First-principles data

| compound | symmetry | system | theory | result |
|---|---|---|---|---|
| VMoSi | P-62m | - | PBEsol | lowest zone-centre optic mode frequency (negative when imaginary) 102.0 cm⁻¹ |
| In₅GaP₄As₂ | P-4m2 | Ge-for-P substitution (GeP) (next to 4 In), site fraction 1/8 | LDA | substitutional energy 1.27 eV |
| Cd₃ZnS₄ | R3m | In-for-Zn substitution (InZn), site fraction 1/4 | r2SCAN | cell parameter a 4.110 Å; unit cell dimension c 40.16 Å; average distance from the dopant site to its 4 nearest neighbors 2.604 Å; atomic volume change ΔΩ/Ω0 2.526 % |
| FrK₂Ag₂AuBi₂ | C2/m | - | r2SCAN | formation energy per atom -0.39 eV per atom |